When a (0001) slab of titanium digermanide (~11 Å thick) is calculated with hybrid DFT (HSE06), the density of electronic states g(E) within roughly 0.2 eV on either side of the Fermi level is 0.417 states/eV per atom.

We ran MACE-MPA-0 (machine-learned potential) on neutral Mn<sub>Al</sub> (11-fold site) in Al4 Mn1 Pt2 (space group R-3m) (28-atom supercell, referenced to the pure elements) and found that its formation energy is 1.19 eV.